DFT results

| Crystal | Symmetry | System | Method | Shortest Cl–Al bond length, q = +1 [Å] | Shortest Cl–Al bond length, q = -1 [Å] |
|---|---|---|---|---|---|
| ordered AlSb₀.₁₂₅As₀.₈₇₅ | F-43m, no. 216 | Cl interstitial, an ordered alloy | DD-RSH-CAM | 2.20 | 2.44 |
| ordered Ga₀.₅Al₀.₅Sb | P-4m2, no. 115 | Cl interstitial, an ordered alloy | DD-RSH-CAM | 2.22 | 2.40 |